Computed values

Q: What does HISS give for chalcopyrite ZnSiN2?
A: The elastic modulus C13 is 183.5 GPa, the elastic modulus C33 is 332.9 GPa, the elastic modulus C44 is 200.2 GPa, the Poisson's ratio (Hill) is 0.251, the aggregate compressional wave velocity VP is 9.133 km/s and the transverse sound velocity vt of the polycrystalline aggregate is 5.267 km/s.

Task: estimate the DFT (PBEsol) result for rhombohedral Y4Ba3O9 (space group #148).
Answer: elastic modulus C13 63.20 GPa, elastic modulus C33 213.8 GPa, elastic modulus C44 39.15 GPa, Poisson's ratio (Hill) 0.308, aggregate compressional wave velocity VP 5.631 km/s and transverse sound velocity vt of the polycrystalline aggregate 2.967 km/s